We ran HSE06-D3(BJ)//r²SCAN+rVV10 on the reaction O-H* + HfCpCl3 → O-HfCl3* + CpH (HfCpCl3 = trichloro(cyclopentadienyl)hafnium) at a full inhibitor layer of acetic acid (bound by AcOH + OH* → C2H3O2* + H2O; 6.7 per nm²), less one molecule per cell, on a-HfO2 with an OH site density of 6.7 sites/nm² (1.19 nm² cell) (remark: not checked against measurements; a surface atom is drawn up, over an unknown barrier; one patch of a glass that a learned potential made) and found that its final-state energy with products adsorbed, relative to reactants at infinite separation is -0.60 eV and its reaction energy to the fully separated products, referenced to the separated reactants is -0.17 eV.